DFT results

formula, space group, system, functional, remark, result
Si, Fd3̄m, "ordered alloy with Ti substituting for 1 of 16 Si atoms, cell formula Si₁₅Ti, SG F4̄3m, charge 0", r²SCAN, good to about 1 Å³, volume change per Ti atom (from the pure host) 9.5 Å³
B3-type AlN with cation-site occupancies of 4.17% In and 4.17% Y, -, "relaxed lattice parameters and positions (zero stress), one Al₄₄In₂Y₂N₄₈ SQS, no configurational averaging", LDA, not checked against measurements, energy relative to the wurtzite phase 47.0 meV per formula unit
zinc-blende ZnS, -, "vacancy-assisted diffusion of substitutional cadmium on zinc sites, path: the lowest for long-range travel, charge -2", HSE06, a rival form or path lies close; not checked against measurements, migration volume (positive if pressure raises the barrier) -2.7 Å³; slope of the migration barrier with tensile biaxial strain in the (001) plane (minimum over orientations) -29 meV/%; slope of the migration barrier with tensile biaxial strain in the (001) plane (maximum over orientations) 89 meV/%; slope of the migration barrier with tensile strain under uniaxial stress along [110] (minimum over orientations) -16 meV/%; slope of the migration barrier with tensile strain under uniaxial stress along [110] (maximum over orientations) 64 meV/%
bixbyite In₂O₃, -, "Al_In–Mo_In complex, charge +2, spin 1/2, on the In site with 6 O at a mean 2.18 Å and the In site with 6 O at a mean 2.19 Å, about C1 symmetry, nucleus: In with 6 O at 2.11 to 2.28 Å, 3.38 Å from the atom with the most spin", HSE06, the isotropic part lacks core polarization, isotropic ¹¹⁵In hyperfine coupling a 215 MHz; axial ¹¹⁵In hyperfine coupling b (A∥ = a + 2b) 5.26 MHz